DFT results

silicon-rich hydrogenated amorphous silicon nitride (SiN:H) with 13% H (modelled as Si52N56H16), reaction Si-N + H2O → Si-OH + H-N of one molecule with one Si-N bond, at one 1.73 Å bond picked as typical, with the attacked Si bonded to 1 H, 2 N and 1 Si, and the leaving N to 3 Si at angles of 108° and 127° to the bond, in the product
functional: r²SCAN+rVV10
remark: the glass is a bond-switching model; the attacked bond doesn't fully break
separation between the Si under attack and the departing N: 2.10 angstrom
Si(attacked)–O(molecule) distance: 1.67 angstrom
O(molecule)–H(transferred) distance: 3.31 angstrom
distance between the leaving N and the transferred H: 1.03 angstrom